DFT results

compound; symmetry; system; functional; remark; result
SrCu₂SiS₄; I4̄2m; In replacing Si, site fraction 1/4; DFT-PBEsol; doubtful: the moment doesn't fit the electron count, so bands are partly filled on this k-mesh; "net spin magnetic moment per cell 0.863 μB; maximum spin magnetic moment on a single atom 0.055 μB"
Pt7AlGe2; I4/mmm; -; N12; doubtful: it includes the strain energy of another functional's geometry; E_form -0.5 eV per atom
(001) Ti₂Fe₃Pt₄ surface; C2/m; d_slab = 15.3 Å; hybrid DFT (HSE06); doubtful: it includes the strain energy of another functional's geometry; E_surf 2.0 J m-2
(110) KTlSe₃ surface; Cmc2₁; d_slab = 12.0 Å; TASK; -; valence band maximum below the vacuum level 4.7 eV
Ba₃CaZn₂N₂Sb₂; Pm; -; SCAN; doubtful: it includes the strain energy of another functional's geometry; E_form -0.9 eV per atom
SrCaPtAl; R3m; -; rMS-RPBEl; -; D(E) averaged from about 0.4 eV below to about 0.4 eV above E_F 0.754 states/eV per atom
LaFe3Ge2; P63/mmc; neutral La-on-Fe antisite (7-fold site), 36-atom cell; r²SCAN+rVV10; -; "D(E) averaged from about 0.4 eV below to about 0.4 eV above E_F 0.617 states/eV per atom; spin polarization near E_F -20.72 %; maximum spin magnetic moment on a single atom 2.822 μB"
Sr₈AuAs₅; I4̄; neutral Sr-site vacancy (site 1 of 2), 28-atom supercell, referenced to the pure elements; DFT (r2SCAN); -; defect formation enthalpy ΔH_f 4.0 eV
(101̄0) FrMnBr₃ surface; P6₃/mmc; d_slab = 19.8 Å; DFT-PBEsol; not the ground state; valence band maximum below the vacuum level 4.4 eV
Gd₃Au₃Bi₄; I4̄3d; Sb replacing Bi, site fraction 1/16; DFT-PBEsol; -; "lattice parameter a 10.05 Å; average of the 3 shortest interatomic distances from the doping site 2.768 Å; relative change in volume per atom -0.392 %"
Ca₃Cu₆As₃Sb₂P; P31m; -; DFT (r2SCAN); doubtful: the cell and its end members may not have kept one structure; mixing energy relative to CaCu₂AsSb and CaCu₂AsP in the P3m1 structure 10.17 meV per atom
(110) Co₂AgAl₃ surface; P4/mmm; d_slab = 8.0 Å; DFT-PBEsol; -; work function φ 4.8 eV
MoReS₂Se₂; Pm; 2D slab, 1 ML; rev-vdW-DF2; -; E_form -0.5 eV per atom
(010) Al₅As₃Sb₂ surface; Cm; d_slab = 8.3 Å; PET-OMat-S+D3(BJ) (machine-learned potential); -; E_surf 0.8 J m-2
Zr2Co2Au; P4/mbm; neutral Co-on-Zr antisite, 30-atom cell; hybrid DFT (HSE06); doubtful: the cells may be in different spin or electronic states, so their differences needn't come from the stated change; "D(E) averaged from about 0.4 eV below to about 0.4 eV above E_F 0.408 states/eV per atom; net spin magnetic moment per cell 13.15 μB"
Li2O; Fm-3m; Be substituting for Li, 1 in 32; rSCAN; doubtful: the moment doesn't fit the electron count, so bands are partly filled on this k-mesh; "net spin magnetic moment per cell 0.704 μB; maximum spin magnetic moment on a single atom 0.006 μB"
YbFeGe; C2/m; (010) surface, 8.2 Å film; DFT-PBEsol; doubtful; D(E) averaged from about 0.2 eV below to about 0.2 eV above E_F 1.802 states/eV per atom
InGa₆P₄As₃; Cm; neutral As-site vacancy (site 3 of 3), 42-atom supercell, referenced to the pure elements; hybrid DFT (HSE06); doubtful: it includes the strain energy of another functional's geometry; defect formation enthalpy ΔH_f 3.9 eV
MoRuAl₄; Cmmm; Si replacing Al (next to 9 Al, 2 Mo and 3 Ru), site fraction 1/24; DFT (r2SCAN); -; "lattice parameter a 4.512 Å; unit-cell edge length b 8.463 Å; c lattice constant 4.521 Å; average of the 14 shortest interatomic distances from the doping site 2.827 Å; relative change in volume per atom -0.426 %"
CaPt2AlGe; P4/nmm; -; HSE12; -; "D(E) averaged from about 0.4 eV below to about 0.4 eV above E_F 0.421 states/eV per atom; C11 117.7 GPa; C12 69.23 GPa; C13 122.2 GPa; C33 178.2 GPa; C44 44.09 GPa"
HfZr2S6; P-3m1; (11-20) surface, 7.0 Å film; DFT-PBEsol; -; E_vac − E_CBM 4.8 eV
(100) TaWMo₂ surface; Immm; d_slab = 11.1 Å; HSE12s; -; work function φ 4.0 eV
BeZnS₂; -; (010) surface slab, ~7 Å thick ({110} of the parent cubic lattice); PBEsol+D3(BJ); -; computed E_g^dir 3.474 eV
TiNb5Ta2C6; Amm2; -; DFT (r2SCAN); -; "D(E) averaged from about 0.4 eV below to about 0.4 eV above E_F 0.423 states/eV per atom; mixing energy relative to Ti₃TaC₃ and Nb₃TaC₃ in the Cmcm structure -7.503 meV per atom"